Simulation summary

CuAgS (Cmcm) (+1.5% biaxial strain in the (001) plane) was studied in PBE, where its lowest zone-center optical phonon frequency (negative if imaginary) equals 39.83 cm-1.
Within MACE-MPA-0 (machine-learned potential), RbTiOSe (Pmm2) is found to have a lowest zone-center optical phonon frequency (negative if imaginary) of 45.52 cm-1.
InGaAlP3 (P3m1) was studied in PBEsol, where its lowest zone-center optical phonon frequency (negative if imaginary) equals 40.55 cm-1.
TiZrO4 (Cmmm) was studied in SevenNet-0 (machine-learned potential), where its lowest zone-center optical phonon frequency (negative if imaginary) equals -158.7 cm-1.
Within PET-OMAD-S (machine-learned potential), γ′-Co3Nb (-2% biaxial strain in the (001) plane) is found to have a lowest zone-center optical phonon frequency (negative if imaginary) of 187.0 cm-1.
SnTiSrBaO6 (Pmmm) (at 2.5 GPa) was studied in PBE, where its lowest zone-center optical phonon frequency (negative if imaginary) equals -238.8 cm-1.
Pb2HfTiO6 (I4mm) (at 7.5 GPa) was studied in r²SCAN, where its lowest zone-center optical phonon frequency (negative if imaginary) equals -72.12 cm-1, its orientationally averaged electronic relative permittivity εr,∞ equals 6.288, its n_avg (long-wavelength limit, mean over directions) equals 2.507 and its birefringence (ne − no) equals -0.038.
AlVO4 (P-421m) was studied in PBEsol, where its lowest zone-center optical phonon frequency (negative if imaginary) equals -299.4 cm-1.
NiRuFe2 (P2/m) was studied in SevenNet-l3i5 (machine-learned potential), where its lowest zone-center optical phonon frequency (negative if imaginary) equals -34.80 cm-1.
ZnSnO2 (P3m1) was studied in revPBE, where its lowest zone-center optical phonon frequency (negative if imaginary) equals 49.53 cm-1.
Within MACE-MPA-0 (machine-learned potential), YGaN2 (P3m1) is found to have a lowest zone-center optical phonon frequency (negative if imaginary) of 122.3 cm-1.
wurtzite AlSb (P63mc) was studied in WC, where its lowest zone-center optical phonon frequency (negative if imaginary) equals 44.15 cm-1.
Within PBE, GaIn4As2Sb3 (I-4m2) is found to have a lowest zone-center optical phonon frequency (negative if imaginary) of 33.16 cm-1.
Within MACE-MPA-0 (machine-learned potential), Hf2PbCaO6 (Amm2) is found to have a lowest zone-center optical phonon frequency (negative if imaginary) of -30.48 cm-1.
Within PET-OMat-S (machine-learned potential), GaCoFe2 (P4/mmm) is found to have a lowest zone-center optical phonon frequency (negative if imaginary) of 155.8 cm-1.
SnSi2Ge3 (Imm2) was studied in PBEsol, where its lowest zone-center optical phonon frequency (negative if imaginary) equals 61.49 cm-1.
AlSc2Sb3 (P-6m2) was studied in SevenNet-l3i5 (machine-learned potential), where its lowest zone-center optical phonon frequency (negative if imaginary) equals 51.85 cm-1.
RhLi (P-6m2) was studied in LDA, where its lowest zone-center optical phonon frequency (negative if imaginary) equals 198.7 cm-1.
NiCo2RuSi8 (R3m) was studied in MACE-MPA-0 (machine-learned potential), where its lowest zone-center optical phonon frequency (negative if imaginary) equals 67.57 cm-1.
Within PBE, ZnCdSeTe (R3m) (+2.4% biaxial strain in the (10-10) plane, other dimensions held) is found to have a lowest zone-center optical phonon frequency (negative if imaginary) of -106.1 cm-1.
Within PBE+D3(BJ), LiH2N (P-421m) is found to have a lowest zone-center optical phonon frequency (negative if imaginary) of 242.9 cm-1, an orientationally averaged electronic relative permittivity εr,∞ of 3.017, a n_avg (long-wavelength limit, mean over directions) of 1.737 and a birefringence (ne − no) of -0.040.
Within r²SCAN, Al2GaInSb4 (Pmm2) is found to have a lowest zone-center optical phonon frequency (negative if imaginary) of 47.00 cm-1.
AlB2-type YB2 (P6/mmm) was studied in r²SCAN, where its lowest zone-center optical phonon frequency (negative if imaginary) equals 351.8 cm-1.
Within MACE-MPA-0 (machine-learned potential), RuBiO3 (R3m) is found to have a lowest zone-center optical phonon frequency (negative if imaginary) of 80.46 cm-1.